Computed values

Q: What does HSE12 give for Rh3Zn (space group P4/mmm)?
A: The density of electronic states g(E) within roughly 0.2 eV on either side of the Fermi level is 0.483 states/eV per atom.

Q: What does WC give for MgCdSSe (space group P3m1) (at 6 GPa)?
A: The directionally averaged hole effective mass (harmonic mean) is 0.506 mₑ.

Q: What does GGA-PBEsol give for Ca4BiTe2Br (space group I4/mmm) (at 1.5 GPa)?
A: The average volume per atom is 30 Å^3/atom.

Q: What does GFN1-xTB (tight binding) give for Nb3MoS5Se3 (space group P3m1) (remark: doubtful: it relaxed to a cell whose proportions differ from the given one's by over 8%; without LO-TO splitting)?
A: The top zone-centre optical mode is 391 cm^-1.